First-principles data

P$_2$PtU (space group P4/nmm, no. 129) | LDA | magnetization M 0.12 μB per atom